Calculated properties

HSE06 run on Al₂La₂SiGeO₁₀ (space group C2, No. 5) (remark: doubtful: the cell and its end members may not have kept one structure) finished: ΔH_mix relative to LaAlGeO₅ (C2/c) and LaAlSiO₅ (C2/c) = 2.854 meV atom⁻¹